* CaCu2S2 (P-3m1), (11-20) face, film thickness 3.8 Å: HSE06+BSE Eb (lowest direct exciton) 1.018 eV, lowest bright exciton energy 1.365 eV
* ordered AlP0.5As0.5 (I-42d), (110) face, film thickness 3.9 Å: HSE06+BSE Eb (lowest direct exciton) 0.993 eV, lowest bright exciton energy 2.229 eV
* ScGaNb2O8 (P-1): HSE06+BSE Eb (lowest direct exciton) 0.527 eV, lowest bright exciton energy 4.413 eV, refractive index at λ = 589 nm from the Bethe–Salpeter equation 2.339
* Al2O3 (P21/c), (010) surface, 6.0 Å film: HSE06+BSE Eb (lowest direct exciton) 1.671 eV, lowest bright exciton energy 3.945 eV
* AgAlTe2, (010) film, about 9 Å thick ({110} on the underlying cubic axes), with S for the outermost Te: HSE06+BSE Eb (lowest direct exciton) 0.590 eV, lowest bright exciton energy 1.719 eV
* SnZnSSe (P3m1), two-dimensional structure, 2L: HSE06+BSE Eb (lowest direct exciton) 0.327 eV
* Sr2CaAsPO8 (R3m): G0W0+BSE Eb (lowest direct exciton) 0.947 eV, refractive index at λ = 589 nm from the Bethe–Salpeter equation 1.763
* AlBN2 (Pc), (010) surface, 5.6 Å film: HSE06+BSE Eb (lowest direct exciton) 1.518 eV, lowest bright exciton energy 2.622 eV
* Re2SSeTe2 (P-1), two-dimensional structure, 1L: HSE06+BSE Eb (lowest direct exciton) 0.566 eV, lowest bright exciton energy 1.290 eV
* Ge2ZrF8 (C2/m): HSE06+BSE Eb (lowest direct exciton) 1.185 eV, lowest bright exciton energy 4.680 eV, refractive index at λ = 589 nm from the Bethe–Salpeter equation 1.831
* In3SeF7 (P3m1), two-dimensional structure, 1L: HSE06+BSE Eb (lowest direct exciton) 2.250 eV, lowest bright exciton energy 2.083 eV
* montroydite (mercury monoxide): HSE06+BSE Eb (lowest direct exciton) 0.359 eV